Simulation summary

Formula & Space group & System & Method & Remark & Result & measured \\
\hline
K5(CN2)2Br & I4/mmm & - & HSE06 & - & calculated least direct gap 4.18 eV; calculated band gap with spin-orbit coupling 3.77 eV & - \\
Na$_{5}$LiC$_{6}$O$_{12}$ & P$\bar{1}$ & - & r²SCAN+rVV10 & - & shear modulus 20 GPa; Young's modulus 52 GPa & - \\
SrPtSb & P-6m2 & - & r²SCAN+rVV10, with faces that a learned potential relaxed and DFT didn't & - & formation energy of a 5 nm particle, from slabs that a learned potential relaxed and DFT didn't -0.862 eV per atom & - \\
ordered Sn$_{0.125}$Ge$_{0.5}$Si$_{0.375}$ & I$\bar{4}$2m & - & r²SCAN+rVV10 & - & density 4.51 g/cm³; energy above competing phases 39 meV/atom; cohesive energy 4.23 eV/atom & - \\
NiZn$_{2}$O$_{4}$ (001) & P4$_{1}$22 & treated as non-magnetic & r2SCAN & - & ionization energy 5.77 eV & - \\
PbZnB$_{2}$O$_{6}$ & P2$_{1}$/c & - & r²SCAN+rVV10 & - & shear modulus 65 GPa; Young's modulus 170 GPa & - \\
MnScN & P4/mmm & neutral N vacancy, N-rich & r2SCAN & - & formation energy 4.02 eV & - \\
Mg2Pt3O8 & R-3m & - & B3LYP & - & net magnetic moment 0.00 μB/atom & - \\
bismuth magnesium titanate & R3, #146 & - & HSE06 & - & calculated band gap 4.01 eV & - \\
Fe2Pd & Fd-3m & - & r2SCAN & - & mean energy of a set of vacancies 1.21 eV & - \\
Ru$_{2}$LaB$_{2}$ & Fddd & - & r2SCAN & - & volume 15.1 Å³/atom & - \\
RbKVSeO5F & P21/c & - & r2SCAN & - & formation energy -2.06 eV/atom & - \\
ZnZr$_{5}$ScSb & Immm & - & r2SCAN & - & shear modulus 48 GPa; Young's modulus 125 GPa & - \\
RbNa9Pt14Cu5Au & C2/m & - & r2SCAN & - & volume 17.4 Å³/atom & - \\
ordered Cs$_{2}$Ba$_{0.5}$Ca$_{0.5}$H$_{4}$ & Cmmm & - & r²SCAN, of the electrons alone, at long wavelengths & - & refractive index 1.726; birefringence 0.002 & - \\
ZnAu$_{3}$ (112) & I4/mmm & - & r2SCAN & - & surface energy 0.94 J/m2 & - \\
MgCa$_{3}$Li$_{6}$P$_{2}$N$_{8}$ & Pm & - & r2SCAN & - & formation energy -1.00 eV/atom & - \\
CaEu2Ag2 & P4/mbm & (201) surface & RPBE & on (201), with the saddle 0.66 eV below the gas & barrier to splitting gaseous N2 in RPBE 0.00 eV & - \\
CdSe$_{2}$ & Pnnm & interstitial hydrogen & r²SCAN+rVV10, against HSE06's band edges & - & defect's donor level, below the conduction-band bottom 0.55 eV; defect's acceptor level, above the valence-band top 0.29 eV; defect's deepest level, from the nearer band edge 0.29 eV; formation energy of interstitial H⁺ at the valence-band top 1.18 eV & - \\
ScCaSb & P4/nmm & - & r²SCAN+rVV10 & the magnetic order is undecided & net magnetic moment 0.00 μB/atom & - \\
MnBi$_{3}$Ge$_{2}$O$_{11}$ & Pnnn & - & r2SCAN & - & density 8.74 g/cm³; energy above competing phases 33 meV/atom; cohesive energy 4.44 eV/atom & - \\
TeO$_{2}$ & P2$_{1}$2$_{1}$2$_{1}$ & - & r²SCAN+rVV10 & - & density 5.84 g/cm³; energy above competing phases -59 meV/atom; cohesive energy 3.85 eV/atom & TeO2 (P41212): cohesive energy = 3.57 eV per atom (heats of formation); TeO2 (paratellurite, P41212): density = 6 g/cm³ (293 K) \\
ordered HgIn$_{0.5}$GaAl$_{0.5}$S$_{4}$ & C2/m & - & HSE06+D3 & - & calculated least direct gap 2.08 eV; calculated band gap with spin-orbit coupling 1.92 eV; density 5.56 g/cm³; energy above competing phases 49 meV/atom & - \\
Nd$_{3}$La$_{5}$O$_{12}$ & I2$_{1}$2$_{1}$2$_{1}$ & - & HSE06 & - & density 6.13 g/cm³; energy above competing phases 4 meV/atom & - \\